At the transition-state theory on rev-vdW-DF2//r2SCAN+rVV10 level, the reaction O-Hf(C5H5)(NMe2)2* + NH3 → O-Hf(NH2)(NMe2)2* + CpH (co-reactant's ligand exchange; following O-H* + HfCp(NMe2)3 → O-Hf(C5H5)(NMe2)2* + HNMe2; the grafted Hf is bonded to one O of the surface) on α-cristobalite SiO2(101) surface with a single-silanol density of 4.9 nm⁻² (1.63 nm² cell) (remark: r2SCAN+rVV10 missed its lab check on barriers; a barrierless path may exist; a higher saddle may lie on the way; the products lie above the transition state) shows a log10(k/s⁻¹) from the adsorbed state at 300 °C of 1.5 and a log10(k/s⁻¹) from the adsorbed state at 400 °C of 3.2.

According to transition-state theory on rev-vdW-DF2//r2SCAN+rVV10, the reaction O-H* + AlMe3 → O-AlMe2* + CH4 (first ligand exchange) on Si(100)-(2×1), with one OH and one H on each dimer, and every OH on the same side of the row (1.18 nm² cell) (remark: r2SCAN+rVV10 missed its lab check on barriers) has a log10(k/s⁻¹) from the adsorbed state at 100 °C of 7.0, a log10(k/s⁻¹) from the adsorbed state at 200 °C of 8.6, a log10(k/s⁻¹) from the adsorbed state at 300 °C of 9.6 and a log10(k/s⁻¹) from the adsorbed state at 400 °C of 10.3.

According to transition-state theory on r2SCAN+rVV10, the reaction H* + H* → H2(g) (recombinative desorption) at neighbouring atoms of two dimers in one row (Si-H and Si-H) on H-covered, 2×1-reconstructed Si0.5Ge0.5(001) surface (2.46 nm² cell) (remark: this method missed its lab check on barriers; one random arrangement of the alloy) has a log10(k/s⁻¹) at 400 °C of -3.2, a log10(k/s⁻¹) at 600 °C of 0.8, a log10(k/s⁻¹) at 800 °C of 3.3 and a log10(k/s⁻¹) at 1000 °C of 5.1.